First-principles data

ωB97M-V/C-PCM//B3LYP-D4 run on aqueous-phase reaction Si(CH2CH2CF3)(OH)2-OSiH3 + H3PO4 breaking the Si-O bond (cluster model of a low-k film or silane monolayer), 3 additional explicit water molecules, 1 M etchant, associative mechanism (remark: this method missed its lab check) finished: complexation free energy at 25 °C (reactant complex minus separated reactants) = 16.5 kJ mol⁻¹, Gibbs energy change at 25 °C on going from the separated reactants to transition state 1 (Si-O formation accompanied by 2 H transfers) = 79.3 kJ mol⁻¹, G_rel of the intermediate (adduct, 25 °C, separated reactants as reference) = 64.8 kJ mol⁻¹, product-complex free energy at 25 °C, referenced to the free reactants = 23.6 kJ mol⁻¹
r2SCAN run on an extra Ga atom in amorphous Ta50N32O18, relaxed from the largest voids, mean over sites (remark: not checked against measurements; a learned potential made the glass) finished: solution energy referenced to bulk Ga = 0.72 eV
r²SCAN+rVV10 run on SiCl2 adsorbed on Si(111), with one H on each top Si atom, coverage 0.87 per nm², intact (remark: not checked against measurements) finished: Ead (negative values indicate attraction to the surface) = -0.40 eV
rev-vdW-DF2 run on Rh(Me-amd)(CO)2 adsorbed on Rh(111) precovered with 7.6 CO per nm², 1.57 nm² cell, Me-amd: N,N'-dimethylacetamidinate (remark: this method missed its lab check on clean surfaces) finished: adsorption energy, with more negative values meaning stronger binding = -2.63 eV
r²SCAN+rVV10 run on α-cristobalite SiO2(101) surface with 4.9 single silanol groups per nm², gain peak (mostly the antisymmetric N-C stretch of CH3 bonded to N) in the infrared difference spectrum (after less before, reacting groups only, field normal to the surface, 20 cm-1 line width) of the step Zn-O-H* + Hf(NMe2)4 → Zn-O-Hf(NMe2)3* + HNMe2 (earlier: ZnMe2 binds at O-H and loses Me as CH4, then H2O replaces the grafted group's Me with OH, releasing CH4), cell area 1.6 nm² (remark: not checked against measurements; the product may have lower forms) finished: IR intensity gain per cell, expressed as a single line of equal peak height = 62 km/mol
r²SCAN on r²SCAN+rVV10 geometries run on clean (110) surface of GaAs, F atom (bonded to Ga of the surface) of the adsorbed product of the step WF6 → WF5* + F*, adsorption density 0.74 nm⁻² (remark: the product may have lower forms; less sure, as electrons probably drifted into a level that the hole pulls down) finished: final-state partial charge on F from Bader analysis, including the charge of the core hole = 0.00 e, core-hole-induced increase in the adsorbate's Bader electron count (overestimates CT) = 0.16
RPBE//rev-vdW-DF2 run on *CH2CHCHO + *O → *CH2CHCO + *OH on Ni(111) finished: ETS − EIS, with the reactants adsorbed separately as the initial state = 1.44 eV
HSE06 run on near-interfacial H_i defect in the Al2O3-on-4H-SiC(0001) structure, 5.1 Å from interface 2 into the 4H-SiC, C-face (000-1) 4H-SiC in contact with Al2O3, 1×C + 1×Si bonds for Q = +1, 3×Si bonds for Q = -1 (remark: one site in one model; a metastable level; this method missed its lab check; includes rebonding) finished: E_vert(0 → +1) − EV in 4H-SiC = 1.66 eV, lattice relaxation energy following the vertical 0 → +1 transition = 0.64 eV, mass-weighted displacement ΔQ between charge states +1 and 0 = 4.0 amu^½ Å